Ta2C in Pnnm, orthorhombic, (110) face, Ta-terminated, with Ta and 2 C beneath by r2SCAN → directionally averaged tensile surface stress 2.1 N/m
Heusler SnTiPd2, (111) face, terminated by a half-occupied layer of Sn, with Pd beneath by r2SCAN → directionally averaged tensile surface stress 2.4 N/m
La6AsTe3S2 in C2/m, (10-1) surface, ending in 3 La over AsTe3S2 by r2SCAN+rVV10 → directionally averaged tensile surface stress 1.1 N/m
BiCa2 in I4/mmm, tetragonal, (101) face, terminated by a half-occupied layer of Ca, with Ca and Bi beneath by r2SCAN+rVV10 → directionally averaged tensile surface stress 0.2 N/m
YSc2InO in P4/mmm, (101) surface, ending in half a plane of YSc over ScInO by r2SCAN → directionally averaged tensile surface stress 1.0 N/m
BaRuO4F in P-1, (021) surface, ending in O over O, O, O and BaRuF by r2SCAN → directionally averaged tensile surface stress -0.1 N/m
Al2Nb3N in P4132, cubic, (100) face, Nb-terminated, with Al beneath by r2SCAN → directionally averaged tensile surface stress 1.7 N/m
MoThB4 in Cmmm, orthorhombic, (010) face, Th-terminated, with 2 B beneath by r2SCAN → directionally averaged tensile surface stress 4.5 N/m
La4IrO7 in C2/m, (010) surface, ending in La4IrO7 over La4IrO7 by r2SCAN → directionally averaged tensile surface stress 2.1 N/m
A15 AuZr3, (110) face, terminated by a half-occupied layer of Au, with Zr beneath by r2SCAN → directionally averaged tensile surface stress 1.8 N/m
SnRhZr in P-62m, hexagonal, (10-10) face, Zr-terminated, with Rh beneath by r2SCAN → directionally averaged tensile surface stress 2.2 N/m
Nb3ZrO6 in R-3, rhombohedral, (21-34) face, Nb3ZrO6-terminated, with Nb3ZrO6 beneath by r2SCAN → directionally averaged tensile surface stress 1.5 N/m
SrGa3(BO3)4 in R32, (01-12) surface, ending in GaB over 2 O by r2SCAN → directionally averaged tensile surface stress 2.0 N/m
fcc In, (111) face, In-terminated, with In beneath by r2SCAN → directionally averaged tensile surface stress 1.4 N/m
In4Te3 in Pnnm, orthorhombic, (120) face, terminated by a half-occupied layer of Te, with In beneath by r2SCAN+rVV10 → directionally averaged tensile surface stress 0.8 N/m
PbCs4O3 in P21, monoclinic, (001) face, Cs-terminated, with 2 Cs beneath by r2SCAN+rVV10 (remark: The ionisation energy lies outside the usual range, so it may be wrong) → directionally averaged tensile surface stress 0.5 N/m
MnPSe3 in R-3, rhombohedral, (10-11) face, Se-terminated, with Mn, Se, Se and P beneath by r2SCAN+rVV10 → directionally averaged tensile surface stress 0.3 N/m
C8H9CoNO6 in P-1, triclinic, (110) face, terminated by H (out of HON), with 2 H (out of 3 H), H (out of 3 H), ON (out of HON) and 2 H beneath by r2SCAN+rVV10 → directionally averaged tensile surface stress 0.1 N/m
Sn3GeTe4 in R3m, rhombohedral, (11-20) face, terminated by a half-occupied layer of Sn2Te2, with SnGeTe2 beneath by r2SCAN+rVV10 → directionally averaged tensile surface stress 0.1 N/m
BaZr2F11 in Ibam, (010) surface, ending in half a plane of BaF over 2 F by r2SCAN → directionally averaged tensile surface stress 0.1 N/m
Co2ScCP in Cmcm, orthorhombic, (001) face, terminated by a half-occupied layer of ScP, with Co beneath by r2SCAN → directionally averaged tensile surface stress 2.3 N/m
Ga3Pd2Ba2 in C2/m, monoclinic, (001) face, Ga-terminated, with Ba beneath by r2SCAN → directionally averaged tensile surface stress -1.0 N/m
SrSbSe2F in P4/nmm, tetragonal, (111) face, Sr-terminated, with Se beneath by r2SCAN+rVV10 → directionally averaged tensile surface stress -0.1 N/m
Y6P5Se in C2/m, (131) surface, ending in Y6P5Se over Y6P5Se by r2SCAN → directionally averaged tensile surface stress 1.5 N/m